Computed values

When iodine in an interstitial position in NiSi in Pnma, no. 62 (another low site, I takes a site of Si and pushes that atom out, I next to 5 Ni and 4 Si, one Si atom moved from its own site to a site of Ni, host Ni displaced off the lattice sites, 0.26 Å from the nearest ideal Si site) is calculated with r²SCAN, the d_min(I-Ni) is 2.42 Å and the d_min(I-Si) is 2.72 Å.
When Mg on Si's site at the C core of the basal 90° Shockley partial in SiC in P63mc (4H polytype, Burgers vector 1/3⟨1-100⟩, line along ⟨11-20⟩, glide plane (0001), core structure: glide set, with the double-period reconstruction, one defect per 12.3 Å of line) is calculated with dielectric-dependent r2SCAN hybrid on r2SCAN geometries (remark: the same calculation in r2SCAN missed its lab check in Si), the defect–dislocation interaction energy at E_F = E_g/2 above the VBM, attraction counted as positive, charge -1 at the core and -2 in bulk is 0.99 eV.
We ran harmonic transition-state theory on RPBE//rev-vdW-DF2 on the surface reaction CH₃NCH₂_ads → CH₃NCH_ads + H_ads on RuAl(110), Al/Ru termination and found that its log10 of the reverse rate constant in s⁻¹ at 300 °C, per site at unit coverages is 7.3 and its log10 of the reactive sticking coefficient at 300 °C is 0.0.
When the reaction CH3CH2I* → CH3CHI* + H* on Mo(110) precovered with 1.7 PhEt per nm² (1.75 nm² cell, PhEt: ethylbenzene) is calculated with optB88-vdW//rev-vdW-DF2 (remark: the same calculation in rev-vdW-DF2 missed its lab check on clean surfaces' barriers; the barrier may be far too high, as the path may not begin at the reactant's lowest pose; the layer rearranges into a higher form than its reference, and a lower one may exist; the search may have missed a lower arrangement of the layer; the path may rise further; only an estimate, as no saddle converged; further bonds break past the saddle; the top lies below the separated reactants or products), the barrier height from the adsorbed reactant to the transition state is 0.57 eV.
We ran PBEsol on the band of the scissor of NH2 bonded to Hf and Si (one mode per cell) at the reacting site after the step N-Hf(NH2)(NMe2)2* + NH3 → N-Hf(NH2)2(NMe2)* + HNMe2 (earlier: Hf(NMe2)4 binds at N-H and loses NMe2 as HNMe2, then NH3 replaces the grafted group's NMe2 with NH2, releasing HNMe2) on β-Si₃N₄(0001) with NH₂ and NH coverages of 6.0 and 6.0 nm⁻² (1.5 nm² cell) (remark: such values missed their lab check in r2SCAN+rVV10; another conformer than in r2SCAN+rVV10; the product may have lower forms) and found that its ω_harm is 1510 cm⁻¹.
We ran HSE06 (partly with r2SCAN force constants) + T-matrix and Boltzmann transport on phosphorus in an interstitial position in MgO (charge -1, no free-carrier scattering, 1e20 defects/cm³) (remark: the same calculation in r2SCAN missed its lab check on dopants that give free carriers; the defect's scattering is probably a little low) and found that its lattice thermal conductivity reduction at 300 K is 42 % and its additional thermal resistivity at 300 K is 13 m K/kW.
When the reaction Ga* + 3 F* + 2 C2H6(g) → GaF(C2H5)2(g) + 2 HF(g) at the added Ga atom (originally bonded to 6 F) on GaF₃(01-12) carrying one additional GaF₃ formula unit (2.01 nm² cell) is calculated with HSE06-D3(BJ)//r2SCAN+rVV10 (remark: r2SCAN+rVV10 missed its lab check on which materials etch), the overall reaction energy, normalised to the number of atoms removed is 4.04 eV.
We ran r2SCAN ΔSCF on r2SCAN+rVV10 geometries on a surface Ti atom (bonded to 5 O, and to F of the adsorbate; 1.6 Å below the adsorbate-free surface's top heavy atom; one of 2 alike) beside reacted XeF2 (split into Xe (with no bond to the surface) and 2 × F (on Ti)) on hydroxylated anatase TiO2(001), with 4.7 terminal OH per nm² (coverage 0.78 per nm²) (remark: its lab check passed, but had no case like this; the real surface's full reconstruction is left out; its calibration, in a metal, may not carry over; other products may be lower; less sure for a transition metal in a compound) and found that its Ti 2p3/2 core-level binding energy (CLBE, from the surface's pre-adsorption vacuum level, aligned to one measured peak) is 463.51 eV.
We ran optB88-vdW//rev-vdW-DF2 on CH₂CH₂OH adsorbed on a Ru(0001) slab already carrying 1.9 chd per nm² (1.59 nm² cell, chd: 1,3-cyclohexadiene) (remark: the same calculation in rev-vdW-DF2 missed its lab check on clean surfaces) and found that its ΔE_form with CH₄, H₂O and H₂ gases as the energy reference is 1.38 eV.
We ran rev-vdW-DF2 on the band of the Mo-O stretch of OH bonded to Mo (mixed with the bend of OH bonded to Ga; Mo-O stretch of O bonded to Ga and Mo; one mode per cell) at the reacting site after the step O-MoO2Cl* + H2O → O-MoO2(OH)* + HCl (earlier: MoO2Cl2 binds at O-H and loses Cl as HCl) on a-InGaZnO₄ (6.9 OH/nm²) (1.2 nm² cell) (remark: not checked against measurements; one small patch, and a learned potential made the glass; the product may have lower forms) and found that its absolute IR intensity A per cell (E-field perpendicular to the surface) is 0.2 km/mol.
When the reactant complex of the gas-phase abstraction Rh(Me-amd)(CO)2 + CH3 → Rh(CH3NC(CH3)NCH2)(CO)2 + CH4 (doublet; Me-amd: N,N'-dimethylacetamidinate) is calculated with PW6B95-D3(BJ)//ωB97X-D3(BJ) (remark: not checked against measurements), the enthalpy change from the free reactants at 298 K is 6.3 kJ mol⁻¹.
We ran HSE06 on a technetium-for-gallium substitution in β-Ga₂O₃ (charge +2, spin 1, on the Ga site with 6 O at a mean 2.00 Å, about C1 symmetry, nucleus: O with 2 Ga at 1.87 to 2.02 Å and 1 Tc at 1.95 Å, 1.95 Å from the atom with the most spin) and found that its isotropic ¹⁷O HFCC is -5.73 MHz, its ¹⁷O anisotropic hfi parameter (A∥ − a)/2 is -6.89 MHz, its ¹⁷O quadrupolar coupling constant C_Q is 4.78 MHz, its electric field gradient asymmetry parameter is 0.52, its ∫(ρ↑ − ρ↓) dV over the atom's Voronoi cell is 0.135 electrons and its local s-channel spin population (PAW-sphere projection) is 0.002 electrons.